compound  symmetry  case  method  result
TiMg₈Si₃Se₁₆  Pm, no. 6  -  GW (G0W0 from r2SCAN)  calculated smallest direct gap 3.430 eV
C10HgMn2O10  P-1  at 4.5 GPa  r2SCAN+rVV10  calculated smallest direct gap 3.258 eV
dicalcium germanate  I4/mmm, no. 139  at 16 GPa  mBJ  calculated smallest direct gap 6.416 eV
ordered Ge₀.₅Sn₀.₂₅Si₀.₂₅O₂  Pmmm, no. 47  -2% uniaxial strain along [001]  GW (G0W0 from PBEsol)  calculated smallest direct gap 3.963 eV
NbLi₃S₃Se  R3m, no. 160  -  DFT-HSE06  calculated smallest direct gap 3.950 eV
CdSbO2F  P21/m  -  MVS  calculated smallest direct gap 2.794 eV
MoLi₂S₄  Fd3̄m, no. 227  -  evGW0@r2SCAN  calculated smallest direct gap 2.197 eV
RhCs₃ClF₅  Cm, no. 8  -  r2SCAN+SOC  calculated smallest direct gap 2.405 eV
ordered Sn₀.₅Ge₀.₅S₀.₅Se₀.₅  P2₁/m, no. 11  +2% biaxial strain in the (001) plane  GW (G0W0 from PBEsol)  calculated smallest direct gap 1.503 eV
KInC2O6  R-3  -  DFT-PBEsol  calculated smallest direct gap 4.084 eV
C₁₂H₁₂S₄  C2/m, no. 12  at 4.5 GPa  DFT-r2SCAN  calculated smallest direct gap 2.199 eV
LiNbFeSn  F-43m  +1% biaxial strain in the (001) plane  r2SCANh  calculated smallest direct gap 1.886 eV
rhombohedral KNbO3  R3m  -3% biaxial strain in the (11-20) plane  DFT-HSE06  calculated smallest direct gap 4.441 eV; hole mass (harmonic mean over directions) 1.417 m_e; energy relative to the unstrained cell 19.43 meV/atom; mean in-plane stress, positive in tension -8.971 GPa
Ir₂SbAsS₂  P2₁, no. 4  +4.5% shear strain between [100] and [010]  DFT-r2SCAN  calculated smallest direct gap 1.784 eV
C₂N₂Te₄  P2₁/c, no. 14  -  N12  calculated smallest direct gap 1.088 eV
elemental sulfur  C2/c, no. 15  -0.75% biaxial strain in the (100) plane  MS0  calculated smallest direct gap 2.986 eV